{"formula": "gaseous ScCl3(PMe3)⁺", "case": "doublet, cation of: trichloro(trimethylphosphine)scandium", "xc": "ωB97X-D3(BJ)", "zero-point energy [eV]": 3.227}
{"formula": "gaseous YCl2(NMe2)", "case": "name: dichloro(dimethylamido)yttrium", "xc": "ωB97X-D3(BJ)", "zero-point energy [eV]": 2.277}